* HfO2 (space group Pca21), (Sc_{Hf} + Al_{Hf}) complex, charge -1, spin 1/2, about C1 symmetry, nucleus: Al with 6 O at 1.91 to 2.03 Å, part of the defect, 1.91 Å from the atom with the most spin: r2SCAN on HSE06 geometries (remark: this charge is never the stable one; the electron may be partly the host's own; the isotropic part lacks core polarization) ²⁷Al isotropic hyperfine coupling constant -27.8 MHz, ²⁷Al anisotropic hyperfine constant b (A∥ = a + 2b) 0.87 MHz
* Cl-terminated α-cristobalite SiO2(101) (4.9 Cl nm⁻²), etch step (*O)3SiCl + HF(g) + H2O(g) → (*O)2SiClF + *OH + H2O(g) (HF breaking the Si-O back bond, with H2O as the proton's relay), 1.63 nm² slab model: HSE06-D3(BJ)//r2SCAN+rVV10 with a CCSD(T) cluster correction (remark: not checked against measurements; a better way to the gas may need less; the product is barely a minimum) E_des of the gaseous product 0.31 eV